DFT results

Calculations on Ba2PbAs2 in Cmc21 with DFT-PBEsol (remark: doubtful: the gap is so narrow that the bands may be inverted) yield a hole effective mass mh* harmonically averaged over directions of 0.248 m₀.

Calculations on Al₂CS in R3m with DFT-r2SCAN yield a hole effective mass mh* harmonically averaged over directions of 0.494 m₀.

Calculations on the cadmium mercury zinc sulfide Cd₂HgZn₂S₅ in R3m with DFT-r2SCAN yield a hole effective mass mh* harmonically averaged over directions of 0.407 m₀.

With PBE+D3(BJ), we obtain for the zirconium bromide ZrBr₄ in P2/c (remark: doubtful) a hole effective mass mh* harmonically averaged over directions of 1.167 m₀.

With DFT (LDA), we obtain for the potassium rubidium strontium chloride KRbSr₂Cl₆ in Cmmm (remark: doubtful) a hole effective mass mh* harmonically averaged over directions of 1.681 m₀.

With DFT (LDA), we obtain for Ti₂N₂O in Cmc2₁ (remark: doubtful) a hole effective mass mh* harmonically averaged over directions of 1.746 m₀.

With GLLB-SC, we obtain for a sheet of Hf3ZrSe8 a hole effective mass mh* harmonically averaged over directions of 0.218 m₀.

Calculations on the scandium oxide Sc₂O₃ in Pbcn with DFT-r2SCAN (remark: doubtful) yield a hole effective mass mh* harmonically averaged over directions of 1.386 m₀.

With PBE+D3(BJ), we obtain for a two-dimensional (2D) nanosheet of BiSb₃Te₆ in Cm (1 layer) (remark: doubtful) a hole effective mass mh* harmonically averaged over directions of 0.270 m₀.

With PBE+D3(BJ), we obtain for a two-dimensional (2D) nanosheet of Bi₂InSbS₂Te₄ in Pm (3 layers) a hole effective mass mh* harmonically averaged over directions of 0.342 m₀.

Calculations on In₂SeS in C2/m with DFT (LDA) yield a hole effective mass mh* harmonically averaged over directions of 0.251 m₀, a Voigt–Reuss–Hill shear modulus of 20.58 GPa, an E_VRH of 53.21 GPa and a Poisson's ratio (Hill) of 0.293.

With DFT-r2SCAN, we obtain for Ca₃AsPO₈ in R3m (remark: doubtful) a hole effective mass mh* harmonically averaged over directions of 2.451 m₀.

Calculations on the aluminum indium gallium oxide AlIn₂GaO₆ in R3 with DFT-PBE yield a hole effective mass mh* harmonically averaged over directions of 1.689 m₀ and a mixing energy relative to AlIn₃O₆ and AlGa₃O₆ in the R3 structure of 11.14 meV atom⁻¹.

With DFT-r2SCAN, we obtain for β-Sn₃N₄ (remark: doubtful) a hole effective mass mh* harmonically averaged over directions of 2.594 m₀.

Calculations on the calcium aluminum gallium oxide Ca₂Al₇GaO₁₄ in P1 with DFT-PBE (remark: doubtful) yield a hole effective mass mh* harmonically averaged over directions of 1.734 m₀.

With GLLB-SC, we obtain for Sc₂Ge₂S₅ in P3̄m1 a hole effective mass mh* harmonically averaged over directions of 0.456 m₀.